Simulation summary

- Al$_5$CoCu$_2$Rh$_2$ (Amm2), (0 1 0) surface, 6.3 Å thick film: HSE06 average DOS within approximately ±0.2 eV of the Fermi level 0.280 states/eV per atom, DOS spin polarization near E$_F$ -7.95 %, maximum atom-resolved spin moment 1.557 Bohr magnetons